Simulation summary

Crystal, Space group, System, Functional, Remark, Result
Al₂Sr₃P₄, "C2/c, No. 15", -, DFT (r2SCAN), -, average distance from P to its 2 nearest neighbors 2.407 Å
Rb₂K₂SeTe, "R3m, No. 160", -, r2SCAN+D3(BJ), -, average electron effective mass 0.33 m0
Zn₂RuGe, "P6₃/mmc, No. 194", -, DFT (PBEsol), -, compression modulus 140 GPa
Ga₂ScLa, "Fm3̄m, No. 225", -, PET-OMAD-S (machine-learned potential), without LO-TO splitting, highest optical phonon frequency at Γ 161 1/cm
InRh₂NbTa, "Cmcm, No. 63", -, DFT (r2SCAN), -, average distance from Nb to its 14 nearest neighbors 2.957 Å
Rh₂RuTa, "P4/mmm, No. 123", -, RPA@PBEsol, doubtful: it includes the strain energy of another functional's geometry, formation energy -0.49 eV per atom
AlGa₄ScSb₆, "P3m1, No. 156", -, vdW-DF2, -, theoretical energy gap 0.00 eV
CaN₆, "Fddd, No. 70", -, DFT (r2SCAN), -, ε_s 7.1
YLi₃P₂, "P3̄m1, No. 164", -, RPA@r2SCAN, -, formation energy -1.16 eV per atom
NiCr₂, "Fd3̄m, No. 227", on the lattice of Cr2Ir, DFT (r2SCAN), without LO-TO splitting, highest optical phonon frequency at Γ 260 1/cm
AlGaB₂N₄, "R3m, No. 160", +1% biaxial strain in the (0001) plane, LAK, -, elastic strain energy 2.315 meV/atom; mean biaxial stress (tension positive) 5.416 GPa
Ga2S2Te, I41md, +1.5% biaxial strain in the (110) plane, hybrid DFT (HSE06), -, theoretical energy gap 2.95 eV